DFT results

Calculations on the gas-phase reaction Al(Me-amd)Cl2 → Al(CH3)Cl2 + CH3NCNCH3 (Me-amd: N,N'-dimethylacetamidinate) with r2SCAN-D4//PBE0-D3(BJ) (remark: not checked against measurements) yield a Δ$_r$H(298 K) of 275.5 kJ/mol.
With ωB97M(2)//PBE0-D3(BJ), we obtain for the gas-phase reaction MoO2F2 → MoOF2 + O (remark: not checked against measurements) a Δ$_r$H(298 K) of 633.6 kJ/mol.